Calculated properties

We ran ωB97X-D3(BJ) on the transition state of the gas-phase protolysis Co(EtCp)2 + HI → Co(EtCp)I + EtCpH (doublet path, step 2 of 2; EtCpH: 1-ethylcyclopentadiene) and found that its absolute frequency of the imaginary mode is 54 cm^-1, its Σq_Hirshfeld (atoms of reactant 1) is 0.54 e and its net spin population (α − β) on the first reactant moiety is 0.96. When the recoil ejection of Cl from the surface of copper (110) (clean starting surface, added chlorine coverage 5.6 nm⁻²) (kick along the outward normal to the Cl atom, which has 2 Cl-Cu bonds to the surface and is outermost, 0.72 nm² cell at 0 K) is calculated with r²SCAN (remark: this method missed its lab check on differences between elements' cohesive energies), the unrelaxed removal energy of neutral Cl (all atoms fixed) is 3.67 eV. When wurtzite AlN alloyed with Mg and Ti at 8.33% and 8.33% of the cation sites, respectively ((0001) film at -2% biaxial strain, one quasi-random Al40Mg4Ti4N48 cell, lowest unconstrained path found for polarization reversal in 48 formula units) is calculated with r²SCAN (remark: not checked against measurements), the polarization switching barrier is 83.8 meV per formula unit. We ran transition-state theory on RPBE with PBEsol's prefactor on a single Ti adatom at a B step (with a triangular microfacet) of Ru(0001) (remark: the same calculation in r2SCAN+rVV10 missed its lab check on barriers; the prefactor is assumed, and may be tenfold off) and found that its step-edge exchange rate per path for adatom descent at 25 °C is 1100 s⁻¹, its step-edge exchange rate per path for adatom descent at 100 °C is 93000 s⁻¹, its step-edge exchange rate per path for adatom descent at 250 °C is 1.4e+07 s⁻¹ and its step-edge exchange rate per path for adatom descent at 400 °C is 2.3e+08 s⁻¹. We ran RPBE//r2SCAN+rVV10 on the ligand transfer F* + TaCl5 → Cl* + TaFCl4, which hands Cl to a top La atom (originally bonded to 9 F) on LaF3(0001) surface (1.33 nm² cell) (remark: not checked against measurements; other bonds change too) and found that its pre-reaction adsorption energy, negative for a bound state is -0.18 eV, its ΔEr from isolated reactants to desorbed products is -0.25 eV, its reaction energy to the adsorbed products, referenced to the separated reactants, excluding desorption is -0.52 eV and its desorption energy of the volatile product is 0.27 eV. We ran LC-ωPBE-D3(BJ)/SMD//B3LYP-D4 on aqueous-phase Si–O bond cleavage by H2O in a Si(CH3)3-OH cluster model of low-k organosilicate glass (3 further explicit waters, in pure water, direct path with no adduct) (remark: this method missed its lab check) and found that its G_rel of the reactant complex (RC) at 25 °C, with the infinitely separated reactants set to zero is 16.6 kJ mol⁻¹, its free energy of activation (ΔG‡) measured from the separate reactants for replacing one Si-O bond by a new Si-O bond with 4 hydrogen transfers at 25 °C is 156.1 kJ mol⁻¹ and its G(product complex) − G(separated reactants) at 25 °C is 15.0 kJ mol⁻¹. We ran B3LYP-D4/C-PCM on the second intermediate in the aqueous cleavage of the Si-Si bond of SiH(SiH3)(OH)-SiH3 (a cluster model of silicon) by F⁻ with NH4⁺ (3 further explicit waters, etchant at 1 mol/L, its parts already together, associative path; at this point: with the bond broken and a new group on the center) and found that its internuclear distance of the scissile Si–Si bond to the leaving group is 4.105 Å, its new Si–F bond length is 1.643 Å and its ∠(new bond, bond to LG) is 100 degrees. When the Nb–Si complex (Nb_Hf–Si_Hf) in m-hafnium(IV) oxide (net spin 0 μB at charge +1 and 1 μB at charge 0) is calculated with DD-r2SCAN (remark: such values missed their lab check), the Franck–Condon relaxation energy in charge state +1 after a vertical transition from charge state 0 is 0.96 eV, the HR factor, q = +1, starting at the q = 0 geometry is 16, the effective vibrational energy ħΩ of the charge +1 state along the +1/0 configuration coordinate is 54 meV, the Franck–Condon relaxation energy in charge state 0 after a vertical transition from charge state +1 is 0.96 eV, the HR factor, q = 0, starting at the q = +1 geometry is 16 and the effective vibrational energy ħΩ of the charge 0 state along the +1/0 configuration coordinate is 52 meV. When the reaction Si3H8* → SiH3SiH2* + SiH3* on Si-terminated tetragonal MoSi2(112) precovered with 2.4 (CH3)3CN per nm² (1.65 nm² cell) is calculated with harmonic transition-state theory on RPBE//rev-vdW-DF2 (remark: the barrier may be too high, as the path starts above the reactants' lowest state; the layer rearranges into a higher form than its reference, and a lower one may exist; only an estimate, as no saddle converged), the log10 of the reverse reaction rate per site in s⁻¹ at unit coverages and 300 °C is -1.1 and the log10 of the unblocked reaction probability per gas-surface encounter at 300 °C (no blocking by the layer) is -26.4. We ran PW6B95-D3(BJ)//ωB97X-D3(BJ) on the pre-reaction complex of the gas-phase protolysis Ga(CH3)(NH2)2 + NH3 → Ga(NH2)3 + CH4 (singlet) (remark: not checked against measurements) and found that its enthalpy at 298 K with respect to the infinitely separated reactants is -51.7 kJ mol⁻¹. When the gas-phase ligand-exchange reaction RhF6 + SiCl4 → RhClF5 + SiCl3F is calculated with ωB97X-D3(BJ), the entropy of reaction at 298 K and 1 bar is 39.7 J/(mol K) and the reaction zero-point energy change ΔE_ZPE is -2.6 kJ mol⁻¹. We ran r2SCAN+rVV10 on an Au atom occupying a Cd lattice site (Au_Cd) in Mg3CdTe4 (P-43m) (an ordered alloy) and found that its shortest Au–Te bond length, q = 0 is 2.74 Å and its off-center displacement of Au (charge state 0) is 0.07 Å.